compound	space group	case	theory	remark	result
Ni2LaGe2	#139	r2SCAN-relaxed structure	r²SCAN+SOC	-	product ρλ of resistivity and mean free path (constant mean free path, along a) 12.3 ×10⁻¹⁶ Ω m²; product ρλ of resistivity and mean free path (constant mean free path, along c) 9.95 ×10⁻¹⁶ Ω m²; product ρλ of resistivity and mean free path (constant mean free path, from the conductivity's mean over directions) 11.4 ×10⁻¹⁶ Ω m²
niobium(II) sulfide (NbS)	#187	r2SCAN-relaxed structure	r²SCAN+SOC	-	product ρλ of resistivity and mean free path (constant mean free path, along a) 9.74 ×10⁻¹⁶ Ω m²; product ρλ of resistivity and mean free path (constant mean free path, along c) 6.31 ×10⁻¹⁶ Ω m²; product ρλ of resistivity and mean free path (constant mean free path, from the conductivity's mean over directions) 8.25 ×10⁻¹⁶ Ω m²
IrGe	#62	geometry optimized at the r²SCAN level, axis convention b < a < c	GGA-PBEsol	-	product ρλ of resistivity and mean free path (constant mean free path, along a) 18.3 ×10⁻¹⁶ Ω m²; product ρλ of resistivity and mean free path (constant mean free path, along b) 7.75 ×10⁻¹⁶ Ω m²; product ρλ of resistivity and mean free path (constant mean free path, along c) 11.5 ×10⁻¹⁶ Ω m²; product ρλ of resistivity and mean free path (constant mean free path, from the conductivity's mean over directions) 11.1 ×10⁻¹⁶ Ω m²
SnGaSr	#194	r2SCAN-relaxed structure	LAK	-	product ρλ of resistivity and mean free path (constant mean free path, along a) 105 ×10⁻¹⁶ Ω m²; product ρλ of resistivity and mean free path (constant mean free path, along c) 49.8 ×10⁻¹⁶ Ω m²; product ρλ of resistivity and mean free path (constant mean free path, from the conductivity's mean over directions) 76.8 ×10⁻¹⁶ Ω m²
NiSc2	#227	r2SCAN-relaxed structure	r²SCAN	-	product ρλ of resistivity and mean free path (constant mean free path) 37.2 ×10⁻¹⁶ Ω m²
Rh2LaGe2	#139	r2SCAN-relaxed structure	r²SCAN+SOC	-	product ρλ of resistivity and mean free path (constant mean free path, along a) 22.7 ×10⁻¹⁶ Ω m²; product ρλ of resistivity and mean free path (constant mean free path, along c) 10.8 ×10⁻¹⁶ Ω m²; product ρλ of resistivity and mean free path (constant mean free path, from the conductivity's mean over directions) 16.6 ×10⁻¹⁶ Ω m²
YRhB4	Pbam	r2SCAN structure, axes c < a < b	r²SCAN+SOC	-	product ρλ of resistivity and mean free path (constant mean free path, along a) 23.9 ×10⁻¹⁶ Ω m²; product ρλ of resistivity and mean free path (constant mean free path, along b) 20.7 ×10⁻¹⁶ Ω m²; product ρλ of resistivity and mean free path (constant mean free path, along c) 36.7 ×10⁻¹⁶ Ω m²; product ρλ of resistivity and mean free path (constant mean free path, from the conductivity's mean over directions) 25.6 ×10⁻¹⁶ Ω m²
Ni3La2	#64	r2SCAN-optimized geometry with lattice parameters a < c < b	HSE	-	product ρλ of resistivity and mean free path (constant mean free path, along a) 21.4 ×10⁻¹⁶ Ω m²; product ρλ of resistivity and mean free path (constant mean free path, along b) 19.2 ×10⁻¹⁶ Ω m²; product ρλ of resistivity and mean free path (constant mean free path, along c) 16.4 ×10⁻¹⁶ Ω m²; product ρλ of resistivity and mean free path (constant mean free path, from the conductivity's mean over directions) 18.7 ×10⁻¹⁶ Ω m²
AgLuSi	#189	r2SCAN-relaxed structure	HSE	-	product ρλ of resistivity and mean free path (constant mean free path, along a) 134 ×10⁻¹⁶ Ω m²; product ρλ of resistivity and mean free path (constant mean free path, along c) 57.1 ×10⁻¹⁶ Ω m²; product ρλ of resistivity and mean free path (constant mean free path, from the conductivity's mean over directions) 92.6 ×10⁻¹⁶ Ω m²
YGe3	Cmcm	r2SCAN structure, axes c < a < b	GGA-PBEsol	-	product ρλ of resistivity and mean free path (constant mean free path, along a) 12.9 ×10⁻¹⁶ Ω m²; product ρλ of resistivity and mean free path (constant mean free path, along b) 37.5 ×10⁻¹⁶ Ω m²; product ρλ of resistivity and mean free path (constant mean free path, along c) 11.8 ×10⁻¹⁶ Ω m²; product ρλ of resistivity and mean free path (constant mean free path, from the conductivity's mean over directions) 15.9 ×10⁻¹⁶ Ω m²
PdTa	#129	r2SCAN-relaxed structure	HSE	-	product ρλ of resistivity and mean free path (constant mean free path, along a) 10.4 ×10⁻¹⁶ Ω m²; product ρλ of resistivity and mean free path (constant mean free path, along c) 25.7 ×10⁻¹⁶ Ω m²; product ρλ of resistivity and mean free path (constant mean free path, from the conductivity's mean over directions) 13.0 ×10⁻¹⁶ Ω m²
CdTi2	#139	r2SCAN-relaxed structure	HSE	-	product ρλ of resistivity and mean free path (constant mean free path, along a) 19.2 ×10⁻¹⁶ Ω m²; product ρλ of resistivity and mean free path (constant mean free path, along c) 36.5 ×10⁻¹⁶ Ω m²; product ρλ of resistivity and mean free path (constant mean free path, from the conductivity's mean over directions) 22.8 ×10⁻¹⁶ Ω m²
ditantalum silicide (Ta2Si)	#140	r2SCAN-relaxed structure	r²SCAN+SOC	-	product ρλ of resistivity and mean free path (constant mean free path, along a) 26.1 ×10⁻¹⁶ Ω m²; product ρλ of resistivity and mean free path (constant mean free path, along c) 19.4 ×10⁻¹⁶ Ω m²; product ρλ of resistivity and mean free path (constant mean free path, from the conductivity's mean over directions) 23.4 ×10⁻¹⁶ Ω m²
hexagonal vanadium disilicide	-	r2SCAN-relaxed structure	LAK	-	product ρλ of resistivity and mean free path (constant mean free path, along a) 18.4 ×10⁻¹⁶ Ω m²; product ρλ of resistivity and mean free path (constant mean free path, along c) 17.2 ×10⁻¹⁶ Ω m²; product ρλ of resistivity and mean free path (constant mean free path, from the conductivity's mean over directions) 18.0 ×10⁻¹⁶ Ω m²
Cu2LiGe	#225	r2SCAN-relaxed structure	GGA-PBEsol	-	product ρλ of resistivity and mean free path (constant mean free path) 9.32 ×10⁻¹⁶ Ω m²
ZrOs	Pm-3m	r2SCAN structure	r²SCAN	-	product ρλ of resistivity and mean free path (constant mean free path) 19.8 ×10⁻¹⁶ Ω m²
Lu6Ni2Sn	Immm	r2SCAN structure, axes a < b < c	GGA-PBEsol	-	product ρλ of resistivity and mean free path (constant mean free path, along a) 32.0 ×10⁻¹⁶ Ω m²; product ρλ of resistivity and mean free path (constant mean free path, along b) 39.0 ×10⁻¹⁶ Ω m²; product ρλ of resistivity and mean free path (constant mean free path, along c) 40.8 ×10⁻¹⁶ Ω m²; product ρλ of resistivity and mean free path (constant mean free path, from the conductivity's mean over directions) 36.8 ×10⁻¹⁶ Ω m²
orthorhombic platinum monosilicide	-	geometry optimized at the r²SCAN level, axis convention b < a < c	HSE	the lattice has imaginary phonons at 295 K in one or more functionals	product ρλ of resistivity and mean free path (constant mean free path, along a) 15.3 ×10⁻¹⁶ Ω m²; product ρλ of resistivity and mean free path (constant mean free path, along b) 16.8 ×10⁻¹⁶ Ω m²; product ρλ of resistivity and mean free path (constant mean free path, along c) 18.9 ×10⁻¹⁶ Ω m²; product ρλ of resistivity and mean free path (constant mean free path, from the conductivity's mean over directions) 16.9 ×10⁻¹⁶ Ω m²
Au2Lu5Te2	#64	r²SCAN geometry, b < c < a setting	LAK	without dispersion, so weakly bound layers or chains may lie too far apart	product ρλ of resistivity and mean free path (constant mean free path, along a) 82.6 ×10⁻¹⁶ Ω m²; product ρλ of resistivity and mean free path (constant mean free path, along b) 32.4 ×10⁻¹⁶ Ω m²; product ρλ of resistivity and mean free path (constant mean free path, along c) 25.5 ×10⁻¹⁶ Ω m²; product ρλ of resistivity and mean free path (constant mean free path, from the conductivity's mean over directions) 36.5 ×10⁻¹⁶ Ω m²
LaCu2Sn2	P4/nmm	r2SCAN structure	r²SCAN+SOC	-	product ρλ of resistivity and mean free path (constant mean free path, along a) 15.5 ×10⁻¹⁶ Ω m²; product ρλ of resistivity and mean free path (constant mean free path, along c) 26.7 ×10⁻¹⁶ Ω m²; product ρλ of resistivity and mean free path (constant mean free path, from the conductivity's mean over directions) 18.0 ×10⁻¹⁶ Ω m²
Nb7P4	#12	r²SCAN geometry, b < c < a setting	r²SCAN	-	product ρλ of resistivity and mean free path (constant mean free path, from the conductivity's mean over directions) 21.3 ×10⁻¹⁶ Ω m²
Ni4La3Si4	#71	relaxed using the r2SCAN functional, a the shortest axis and c the longest	r²SCAN+SOC	-	product ρλ of resistivity and mean free path (constant mean free path, along a) 12.6 ×10⁻¹⁶ Ω m²; product ρλ of resistivity and mean free path (constant mean free path, along b) 15.1 ×10⁻¹⁶ Ω m²; product ρλ of resistivity and mean free path (constant mean free path, along c) 24.6 ×10⁻¹⁶ Ω m²; product ρλ of resistivity and mean free path (constant mean free path, from the conductivity's mean over directions) 16.1 ×10⁻¹⁶ Ω m²
Al9FeMg3Si5	#189	r2SCAN-relaxed structure	HSE	-	product ρλ of resistivity and mean free path (constant mean free path, along a) 30.8 ×10⁻¹⁶ Ω m²; product ρλ of resistivity and mean free path (constant mean free path, along c) 32.8 ×10⁻¹⁶ Ω m²; product ρλ of resistivity and mean free path (constant mean free path, from the conductivity's mean over directions) 31.5 ×10⁻¹⁶ Ω m²
ThCr2Si2-type Pd2SrSb2	-	r2SCAN-relaxed structure	LAK	-	product ρλ of resistivity and mean free path (constant mean free path, along a) 18.2 ×10⁻¹⁶ Ω m²; product ρλ of resistivity and mean free path (constant mean free path, along c) 11.8 ×10⁻¹⁶ Ω m²; product ρλ of resistivity and mean free path (constant mean free path, from the conductivity's mean over directions) 15.5 ×10⁻¹⁶ Ω m²